First-principles data

HSE gives an O vacancy near the interface of orthorhombic HfO2(100) on amorphous SiO2 (5.0 Å into the amorphous SiO2 from interface 1, total charge 0, reaction: Si-Si + a free H atom → Si• + H-Si, or a bridge of H) (remark: one path at one site in one model; an end point may not be fully relaxed; may include a change elsewhere in the stack; the climb out of an intermediate well exceeds this barrier; more than one step, with one saddle converged; not checked against measurements) a forward reaction barrier of 0.05 eV. r²SCAN predicts that tungsten substituted for silicon at the (114)[1-10] symmetrical tilt grain boundary in C11b-structured MoSi<sub>2</sub> (solute on the Si site 0.2 Å away from the interface plane, boundary area of 0.81 nm² per solute atom) (remark: not checked against measurements) has a segregation energy relative to a substitutional site in bulk MoSi<sub>2</sub> (negative = favorable segregation) of -2.86 eV. ωB97M-V/SMD//B3LYP-D4 predicts that the aqueous cleavage of the Si-N bond of SiF3-N(CH3)SiH3 (a cluster model of SiCN) by H3PO4 (3 further explicit waters, etchant at 1 mol/L, associative path) (remark: this method missed its lab check) has a Gibbs energy of the third reaction intermediate (adduct) minus the summed Gibbs energies of the individual reactants at 25 °C of -36.8 kJ mol⁻¹ and a Gibbs energy ΔG of the post-reactive complex relative to the reactants at infinite separation (25 °C) of -60.5 kJ mol⁻¹. r²SCAN+rVV10//rev-vdW-DF2 gives Ni(PF3)2 adsorbed on Al-terminated Ni2Al3(10-11) (remark: the same calculation in rev-vdW-DF2 missed its lab check) a ΔE<sub>f</sub> [Ni(s), HF(g), PH<sub>3</sub>(g), H<sub>2</sub>(g) reference] of -6.52 eV. HSE predicts that a normal Ge-O bond in the near-interface region of the HfO<sub>2</sub>/Ge(001) stack (0.0 Å into the Ge from interface 1, the upper (001) face of Ge against HfO2, total charge 0, reaction: Ge-O + H2 → Ge-H + H-O) (remark: one path at one site in one model; the bonds that change differ from those named; an end point may not be fully relaxed; the path dips below its end; not checked against measurements) has a barrier height for the reverse reaction of 1.66 eV. r²SCAN gives an O atom (bonded to 3 In and 1 Zn; 3.80 Å from the defect) at an O vacancy with one H 3.0 Å away (charge -1; as H on metal; the missing O was bonded to 2 Ga and 1 Zn; the metals nearest to the vacant site are Zn at 1.8 Å, In at 2.0 Å, In at 2.5 Å, Ga at 3.3 Å and Ga at 3.5 Å) in amorphous phase of In-Ga-Zn-O with 2:3:1 cation stoichiometry (remark: not checked against measurements; a learned potential made the glass; metals trap two of the electrons, and in HSE06 such forms are almost never as stable as charge +1; includes a lasting rearrangement of the glass; without the cell's charged background, about 0.2 eV higher per unit of positive charge; with the core hole its sign may differ) an initial-state ΔBE(O 1s) vs. the O mean in the defect-free film of -0.20 eV and a defect-induced initial-state shift in the O 1s binding energy of the same atom of -0.02 eV. HSE06 on r²SCAN geometries predicts that a Zn atom (bonded to 4 O; 3.82 Å from the defect) at an O vacancy (charge 0; the missing O was bonded to 2 Ga and 1 Zn; nearest metals Zn at 1.4 Å, Ga at 1.7 Å, Ga at 3.0 Å, Ga at 3.1 Å and Ga at 3.4 Å) in amorphous Ga-Zn oxide (Ga:Zn = 1:1) (remark: such values missed their lab check; a learned potential made the glass) has a ⁶⁷Zn NMR quadrupolar coupling parameter C_Q of -29.9 MHz. r²SCAN predicts that near-interface Si dangling bond (back bonds: 2 Si, 1 O) in HfSiO<sub>4</sub> on Si(001) (0.7 Å into the Si from interface 1, the upper (001) face of Si against HfSiO4, total charge 0, reaction: Si-H + HCl → Si-Cl + H2) (remark: one path at one site in one model; the products have a lower arrangement; not checked against measurements) has a relative energy of the final state (zero = neutral passivated site alone + HCl gas) of 0.19 eV. r²SCAN+rVV10 gives an individual rhenium atom on a bare (0001)-oriented alpha-Al<sub>2</sub>O<sub>3</sub> substrate (remark: this method missed its lab check on barriers) a hopping barrier along the easiest diffusion direction of 0.240 eV. rev-vdW-DF2 predicts that NiCp adsorbed on Si-terminated NiSi2(111) precovered with 15.6 Ni per nm² (1.15 nm² surface supercell) (remark: this method missed its lab check on clean surfaces; it binds differently on the clean surface) has an adsorption energy penalty vs. the clean surface (positive = weaker binding) of 0.06 eV. rev-vdW-DF2 predicts that the InP(110)-supported Sb_5 cluster (bare support) (most stable structure located, not reacted with the substrate) (remark: the same calculation in r2SCAN+rVV10 missed its lab check) has an energy per atom to break the cluster up completely into isolated adatoms on the surface of 0.71 eV, a ΔE for detaching one adatom to infinite separation on the surface of 0.47 eV, a mean adsorption energy per atom relative to free atoms (positive = exothermic) of 2.89 eV and an energy cost of dividing into two surface-bound clusters with 3 and 2 atoms of 1.40 eV. r²SCAN predicts that an H atom (neighbours Ga at 1.61 Å (which has 3 O), Zn at 1.78 Å (3 O); nearest O at 2.45 and 2.56 Å; H at 2.23 Å) at an O vacancy holding two H (charge 0; as two H on metals; the missing O was bonded to 2 Ga and 1 Zn; nearest metals Zn at 1.7 Å, Ga at 1.9 Å, Ga at 2.1 Å, Ga at 3.1 Å and Zn at 3.3 Å) in amorphous In-Ga-Zn oxide (In:Ga:Zn = 1:2:1) (remark: such values missed their lab check, which had only other elements; a learned potential made the glass) has a ²H QCC (C_Q) of 0.079 MHz and a quadrupolar asymmetry parameter η<sub>Q</sub> of 0.24. ωB97M-V/C-PCM//B3LYP-D4 gives the aqueous reaction HF + H16GeOSi9 (SMILES [OH][Ge]12[SiH2][SiH]3[SiH2][SiH]([SiH2][SiH]([SiH2]3)[SiH2]1)[SiH2]2) → H17FGeOSi9 (SMILES [OH][Ge]1([F])[SiH2][SiH]2[SiH2][SiH]([SiH3])[SiH2][SiH]([SiH2]2)[SiH2]1) (1 M undissociated species in pure water, implicit solvent only) (remark: checked against only a few measurements) a Gibbs free energy of reaction at 25 °C of -14.8 kJ mol⁻¹. PBEsol + Landauer transport gives W impurity at the bcc Mo Σ9 (221)[1-10] symmetric tilt GB (substituted for Mo, areal solute concentration 1.12 atoms/nm²) (remark: the same calculation in r2SCAN missed its lab check on pure metals' clean boundaries; the solute hardly binds there; the solute's site lies off the boundary plane; may not be converged) a Δγ<sub>GB</sub> (specific resistance change from the clean GB) of 0.003 fΩ m², a RA of 0.849 fΩ m², an electron reflection coefficient R (mean) of 51.3 % and a conductance per area from the Landauer formula of 0.6038 ×10¹⁵ S/m². harmonic transition-state theory on r²SCAN+rVV10//rev-vdW-DF2 gives the reaction AlH3(N(CH3)3)* → AlH3* + N(CH3)3* on Al/Sc-terminated Al3Sc(111) precovered with 2.5 acac per nm² (2.03 nm² cell, acac: acetylacetonate) (remark: the same calculation in rev-vdW-DF2 missed its lab check on clean surfaces' barriers; the barrier may be too high, as the path starts above the reactants' lowest state; may be too fast, as any rise to the separated fragments isn't counted) a common logarithm of the reaction probability per surface collision from the gas phase at 300 °C, layer blocking not included of -9.5. r²SCAN on HSE06 geometries gives the point defect Tc<sub>Zr</sub> in monoclinic ZrO<sub>2</sub> (P2<sub>1</sub>/c, no. 14) (charge -1, spin 1, about C1 symmetry, nucleus: O with 2 Zr at 2.00 to 2.13 Å and 1 Tc at 2.02 Å, 2.02 Å from the atom with the most spin) a quadrupolar coupling constant χ of oxygen-17 of -2.32 MHz and a spin density integrated over the atom's Voronoi cell of 0.040 electrons. RPBE//rev-vdW-DF2 gives chd adsorbed on Ru(0001) precovered with 1.3 cod per nm² (1.59 nm² cell, chd: 1,3-cyclohexadiene, cod: 1,5-cyclooctadiene) (remark: the same calculation in rev-vdW-DF2 missed its lab check on clean surfaces; an adsorbed state may be short-lived; the clean surface's cell may differ in width) an adsorption energy penalty vs. the clean surface (positive = weaker binding) of 0.46 eV. r²SCAN gives the Nb<sub>Hf</sub>–Sc<sub>Hf</sub> complex in monoclinic HfO<sub>2</sub> (lowest-energy configuration for each charge state) (remark: not checked against measurements) an E(0/-) - E<sub>VBM</sub> of 3.38 eV, a pressure coefficient of the (0/-1) charge transition level with respect to the valence band edge of 21 meV/GPa and a linear pressure coefficient of E<sub>CBM</sub> − ε(0/-1) of -16 meV/GPa. rev-vdW-DF2 gives TiCl<sub>4</sub>* on Si-terminated C54-TiSi<sub>2</sub>(111) with 8.8 preadsorbed CH<sub>3</sub>* per nm² (1.36 nm² surface supercell) (remark: may include a further rebuilding of the surface; a rough estimate, and no saddle; the path's top lies elsewhere) an energy required to push the molecule through the adsorbed layer, relative to the gas of 0.75 eV. r²SCAN gives an O atom (bonded to 1 Ga and 2 Zn; 3.53 Å from the defect) at an O vacancy holding two H (charge +2; as one H on metal and a hydroxyl; the missing O was bonded to 2 Ga and 2 Zn; nearest metals Ga at 1.7 Å, Ga at 2.3 Å, Zn at 2.4 Å, Zn at 2.5 Å and Ga at 3.5 Å) in amorphous GaZnO_x (Ga/Zn = 2/1) (remark: not checked against measurements; a learned potential made the glass; without the cell's charged background, about 0.2 eV higher per unit of positive charge; with the core hole its sign may differ) an initial-state ΔBE(O 1s) vs. the O mean in the defect-free film of -0.55 eV and a defect-induced initial-state shift in the O 1s binding energy of the same atom of 0.05 eV. PBEsol on r²SCAN+rVV10 geometries predicts that an antipolar o-HfO<sub>2</sub> (001) film (Pbca, freestanding, 6 cation layers thick) (indexed on a 10.0 × 5.2 × 5.0 Å cell, bare, doped with 1 Al for Hf and 1 interstitial H per 52 Å² cell, dopants in the middle layers) (remark: not checked against measurements) has an Al solution energy with α-Al2O3 and H<sub>2</sub>O as reactants and monoclinic HfO<sub>2</sub> as product of 0.981 eV per Al and a magnitude of the change in the vacuum-level step ΔE<sub>vac</sub> due to doping of 0.81 eV. r²SCAN gives Li-doped ZnTe (F-43m, 6.25% of Zn sites substituted, 1.1×10²¹ cm⁻³) (non-SOC calculation, ordered array of charge-neutral dopants, undoped r2SCAN+rVV10 cell parameters) (remark: not checked against measurements) a Fermi level depth below the valence band maximum (undoped host, rigid-band approximation, same hole concentration) of 0.252 eV and a rigid-band density of states at the Fermi level of the undoped host at the same hole concentration of 7e+21 per eV per cm³. r²SCAN on HSE06 geometries predicts that the Al<sub>Y</sub>–Si<sub>Y</sub> complex in cubic Y<sub>2</sub>O<sub>3</sub> (charge 0, spin 1/2, on the Y site with 6 O at a mean 2.28 Å and the Y site with 6 O at a mean 2.28 Å, about C1 symmetry, nucleus: Y with 6 O at 2.20 to 2.72 Å, with the most spin) (remark: this charge is never the stable one) has a spin density integrated over the atom's Voronoi cell of 0.241 electrons. harmonic transition-state theory on optB88-vdW//rev-vdW-DF2 gives the reaction Co(iPr-amd)2* → Co(CH3CH(CH3)NC(CH2)NCH(CH3)CH3)(iPr-amd)* + H* on Si-terminated CoSi2(111) precovered with 6.1 H per nm² (1.49 nm² cell, iPr-amd: N,N'-diisopropylacetamidinate) (remark: the same calculation in rev-vdW-DF2 missed its lab check on clean surfaces' barriers; may be too fast, as any rise to the separated fragments isn't counted) a log10(k<sub>1</sub>/s⁻¹), forward step, T = 200 °C of 4.9, a log10(k<sub>1</sub>/s⁻¹), forward step, T = 300 °C of 6.2 and a log10(k<sub>1</sub>/s⁻¹), forward step, T = 400 °C of 7.2.